Computed values

CuHo2Ge4O12 (space group P-1), at T = 300 K | r2SCAN | intragranular κ_lat along the a axis (grain size 100 nm) 2.8 W/m-K | b-axis κph within one 100 nm crystallite 2.9 W/m-K | single-grain lattice thermal conductivity κl (c axis, 100 nm grain) 2.7 W/m-K
TiZn2F8 (space group C2/m) | r2SCAN | average on-site harmonic force constant for zinc 160 N/m | average on-site harmonic force constant for titanium 486 N/m | average on-site harmonic force constant for fluorine 128 N/m
NbInCaO5 (space group C2/c), holes | HSE06+SOC | thermopower S with 1e+18 carriers/cm³ at 600 K 780 μV/K | thermopower S with 1e+19 carriers/cm³ at 600 K 581 μV/K | thermopower S with 1e+20 carriers/cm³ at 600 K 382 μV/K | thermopower S with 1e+21 carriers/cm³ at 600 K 181 μV/K
BaSrAs6 (space group Cm), holes | HSE06+SOC | maximum power factor per unit relaxation time (PF/τ) at 300 K 8.6 ×10¹⁰ W/(m K² s) | maximum power factor per unit relaxation time (PF/τ) at 600 K 17 ×10¹⁰ W/(m K² s) | maximum power factor per unit relaxation time (PF/τ) at 900 K 23 ×10¹⁰ W/(m K² s)
1:2 ordered perovskite barium cobalt niobate, at T = 300 K | r2SCAN+U | median mean free path Λ of thermal energy carriers 28 nm | median vg of heat-carrying phonons 2.9 km s⁻¹ | median lifetime of the phonons responsible for heat conduction 7.5 ps
ThTa2O7 (space group C2/m), holes | r2SCAN+SOC | maximum power factor per unit relaxation time (PF/τ) at 300 K 12 ×10¹⁰ W/(m K² s) | maximum power factor per unit relaxation time (PF/τ) at 600 K 17 ×10¹⁰ W/(m K² s) | maximum power factor per unit relaxation time (PF/τ) at 900 K 18 ×10¹⁰ W/(m K² s)
ordered Hf0.5Ti0.5S3 (space group Pm) | r2SCAN+rVV10 | high-frequency edge of the phonon DOS 579 cm⁻¹ | highest long-wavelength LO phonon frequency ωLO 575 cm⁻¹ | mean vibrational frequency 242 cm⁻¹ | first-moment Debye temperature 464 K | max. phononic bandgap width 131 cm⁻¹ | zero-point vibrational energy 45.0 meV/atom
alpha-iron tetraphosphide (space group P2_1/c), electrons | r2SCAN+SOC (remark: The undoped crystal's own electrons and holes change the coefficient by 10 μV/K or more up to 10¹⁸ per cm³ at 900 K, and the second set's often at heavier doping and lower temperature too. Those values hang on the gap, and on giving electrons and holes the same relaxation time. r2SCAN usually makes a gap too narrow) | thermopower S with 1e+18 carriers/cm³ at 600 K -682 μV/K | thermopower S with 1e+19 carriers/cm³ at 600 K -485 μV/K | thermopower S with 1e+20 carriers/cm³ at 600 K -294 μV/K | thermopower S with 1e+21 carriers/cm³ at 600 K -137 μV/K